Simulation summary

| Compound | Space group | System | Functional | Result | measured |
|---|---|---|---|---|---|
| Mo₃ReTe₈ | Pmm2 | - | r²SCAN+rVV10 | density of states within about 0.4 eV of the Fermi level 0.213 states/eV per atom | - |
| ZrGa₂(010) | Cmmm | 13.0 Å thin film | PET-OMat-S (machine-learned potential) | surface energy 1.18 J/m2 | - |
| hexagonal zinc sulfide(101̄0) | - | 10.0 Å thin film | DFT-PBEsol | electron affinity 3.90 eV | ZnS (zincblende, F-43m): electron affinity 3.9 eV |
| ordered W₀.₅Mo₀.₅Te₂ | P6̄m2 | - | DFT (LDA) | calculated widest gap near the Fermi level 0.727 eV; calculated gap between filled and empty levels 0.727 eV | - |